Simulation summary

| Formula | Space group | Method | Result |
|---|---|---|---|
| tetragonal Rb₄Cd₃Br₁₀ | I4/mmm | r²SCAN+rVV10 | mean Bader atomic volume of rubidium 30.5 Å³; mean Bader atomic volume of cadmium 16.4 Å³; mean Bader atomic volume of bromine 39.1 Å³ |
| rhombohedral Cd₄Te₃Se | R3m | r²SCAN+rVV10 | mean Bader atomic volume of cadmium 24.0 Å³; mean Bader atomic volume of tellurium 43.7 Å³; mean Bader atomic volume of selenium 36.9 Å³ |
| orthorhombic La₂RhPtZn₄ | Amm2 | r2SCAN meta-GGA | mean Bader atomic volume of lanthanum 22.1 Å³; mean Bader atomic volume of rhodium 21.4 Å³; mean Bader atomic volume of platinum 24.0 Å³; mean Bader atomic volume of zinc 17.5 Å³ |
| monoclinic SrAg₂GaF₈ | P2/m | r2SCAN meta-GGA | mean Bader atomic volume of silver 17.4 Å³; mean Bader atomic volume of strontium 17.0 Å³; mean Bader atomic volume of gallium 6.6 Å³; mean Bader atomic volume of fluorine 13.8 Å³ |
| monoclinic Fe₃Ni₆Zn | P2₁/m | r2SCAN meta-GGA | mean Bader atomic volume of iron 10.5 Å³; mean Bader atomic volume of nickel 11.5 Å³; mean Bader atomic volume of zinc 11.0 Å³ |
| YHgTe2 | P-1 | r²SCAN+rVV10 | mean Bader atomic volume of yttrium 16.4 Å³; mean Bader atomic volume of mercury 31.4 Å³; mean Bader atomic volume of tellurium 43.3 Å³ |
| tetragonal WCo₃ | I4/mmm | r2SCAN meta-GGA | mean Bader atomic volume of tungsten 13.5 Å³; mean Bader atomic volume of cobalt 10.8 Å³ |
| orthorhombic Tl₂U₂S₅ | Cmce | r²SCAN+rVV10 | mean Bader atomic volume of thallium 30.2 Å³; mean Bader atomic volume of uranium 18.7 Å³; mean Bader atomic volume of sulfur 25.3 Å³ |
| SrHfO3 | R-3c | r2SCAN meta-GGA | mean Bader atomic volume of strontium 16.5 Å³; mean Bader atomic volume of hafnium 9.7 Å³; mean Bader atomic volume of oxygen 14.1 Å³ |
| Ag2CrBr6 | P-1 | r²SCAN+U+rVV10 | mean Bader atomic volume of silver 18.8 Å³; mean Bader atomic volume of chromium 10.1 Å³; mean Bader atomic volume of bromine 31.9 Å³ |
| orthorhombic SrYAg₂ | Amm2 | r2SCAN meta-GGA | mean Bader atomic volume of strontium 20.4 Å³; mean Bader atomic volume of yttrium 20.8 Å³; mean Bader atomic volume of silver 34.3 Å³ |
| monoclinic Li₂YScTe₄ | P2/m | r²SCAN+rVV10 | mean Bader atomic volume of lithium 4.2 Å³; mean Bader atomic volume of yttrium 16.0 Å³; mean Bader atomic volume of scandium 12.0 Å³; mean Bader atomic volume of tellurium 45.1 Å³ |
| monoclinic IrPt₂Ga₈ | C2/m | r2SCAN meta-GGA | mean Bader atomic volume of iridium 21.1 Å³; mean Bader atomic volume of platinum 21.3 Å³; mean Bader atomic volume of gallium 14.5 Å³ |
| phosphophyllite (Zn₂Fe(PO₄)₂·4H₂O) | - | r²SCAN+U | mean Bader atomic volume of zinc 10.4 Å³; mean Bader atomic volume of iron 9.8 Å³; mean Bader atomic volume of hydrogen 1.8 Å³; mean Bader atomic volume of phosphorus 2.8 Å³; mean Bader atomic volume of oxygen 15.5 Å³ |
| hexagonal Ti₄C₃Sb | P6₃/mmc | r2SCAN meta-GGA | mean Bader atomic volume of titanium 8.7 Å³; mean Bader atomic volume of carbon 13.2 Å³; mean Bader atomic volume of antimony 24.9 Å³ |
| tetragonal HfTi₂GaC | P4/mmm | r2SCAN meta-GGA | mean Bader atomic volume of hafnium 14.9 Å³; mean Bader atomic volume of titanium 11.4 Å³; mean Bader atomic volume of gallium 25.3 Å³; mean Bader atomic volume of carbon 13.8 Å³ |